Computed values

According to SevenNet-0 (machine-learned potential), V2MoCr (No. 123) has a cell volume per atom of 13.5 Å³/atom.
At the GGA-PBEsol level, the RuW<sub>4</sub>V<sub>5</sub>(101) surface (P4/mmm, No. 123) (8.9 Å thick layer) shows a work function Φ of 3.94 eV.
According to r²SCAN, the point defect P<sub>S</sub> (next to 1 Ti and 2 Zr) in a sheet of TiZr<sub>3</sub>S<sub>8</sub> (1/24 substitution) (remark: doubtful) has an energy of substitution of 2.87 eV.
At the HSE level, the point defect Se<sub>Cl</sub> (next to 1 V) in VK<sub>2</sub>Cl<sub>3</sub>F (Immm, No. 71) (1/15 substitution) (remark: not the ground state) shows an a of 4.124 Å, a length of lattice vector b of 5.009 Å, a cell length c of 16.24 Å, an avg. dopant–NN distance of 2.371 Å and a per-atom volume change ΔV/V<sub>0</sub> of 0.177 %.
At the HSE level, Mn4CoPd2Ni (I4/mmm) shows a net magnetic moment μ of 2.38 μB/atom.
At the optB88-vdW level, Ti substituting for Ir in IrO2 (P42/mnm) (1 in 8) (remark: doubtful: it includes the strain energy of another functional's geometry) shows an energy of substitution of -6.59 eV.
At the r²SCAN level, the neutral point defect V<sub>Fe</sub> (site 1 of 3) in Al<sub>4</sub>PtFe<sub>3</sub> (P4/mmm, No. 123) (32 atoms per supercell) (remark: doubtful) shows a D(E) averaged from about 0.4 eV below to about 0.4 eV above E<sub>F</sub> of 0.485 states/eV per atom, a degree of spin polarisation around E<sub>F</sub> of -19.29 %, a net spin magnetic moment per cell of 8.37 μB and a maximum spin magnetic moment on a single atom of 2.427 μB.
According to GGA-PBEsol, the point defect B<sub>C</sub> (2-fold site) in CsC<sub>2</sub>N<sub>5</sub> (C2/c, No. 15) (1/8 substitution) has a net spin magnetic moment per cell of 1 μB and a maximum spin magnetic moment on a single atom of 0.322 μB.
According to GGA-PBEsol, Cd<sub>6</sub>S<sub>5</sub>Te (C2, No. 5) has a lowest Γ-point phonon frequency excluding acoustic modes (imaginary reported as negative) of 42.89 cm-1.
At the r²SCAN level, the (010) surface of PbCd2SeTe2 (Cm) (11.3 Å film) shows a VBM depth below vacuum of 5.14 eV.
At the HSE level, the MoNb<sub>5</sub>Ti<sub>2</sub>(100) surface (I4/mmm, No. 139) (6.8 Å thick layer) (remark: doubtful: it includes the strain energy of another functional's geometry) shows a γ<sub>surf</sub> of 2.19 J/m^2.
According to r²SCAN, a neutral In-on-Mg antisite in SrMg2In9 (P4/mmm) (24-atom cell, from the pure elements) has a formation energy of 0.31 eV.
At the HSE12s+SOC level, the YLaCa<sub>2</sub>(110) surface (P4mm, No. 99) (7.9 Å thick layer) shows a theoretical band gap of 0.00 eV.
At the GGA-PBEsol level, Ta<sub>5</sub>ZrC<sub>6</sub> (Cmmm, No. 65) shows a formation enthalpy of -0.72 eV/atom.
According to HISS, V<sub>3</sub>Ti<sub>5</sub>N<sub>2</sub> (I4/mmm, No. 139) has a polycrystalline transverse sound velocity of 4.877 km s⁻¹ and a Debye temperature derived from elastic moduli of 683.2 K.
According to r2SCAN+rVV10, the point defect S<sub>Sb</sub> (7-fold site) in Ba<sub>5</sub>Sb<sub>4</sub> (P2<sub>1</sub>/c, No. 14) (1/16 substitution) (remark: doubtful: differences from other cells or methods may come from unequal k-meshes, smearings or other settings) has a maximum spin magnetic moment on a single atom of 0.196 μB.